Calculated properties

formula; space group; system; theory; remark; result
ZrNi4P2; P42/mnm; -; DFT-r2SCAN; without LO-TO splitting; maximum zone-center phonon frequency (no LO-TO splitting) 387 cm⁻¹
AuInSnS3; Cmcm; electrons; r2SCAN + SOC; The undoped crystal's own electrons and holes change the coefficient by 10 μV/K or more up to 10¹⁸ per cm³ at 900 K, and the second set's often at heavier doping and lower temperature too. Those values hang on the gap, and on giving electrons and holes the same relaxation time. r2SCAN usually makes a gap too narrow. HSE06 gives these bands a gap of 1.26 eV; "highest power factor normalised by the relaxation time at room temperature 13 ×10¹⁰ W/(m K² s); highest power factor normalised by the relaxation time at 600 K 31 ×10¹⁰ W/(m K² s); highest power factor normalised by the relaxation time at 900 K 49 ×10¹⁰ W/(m K² s)"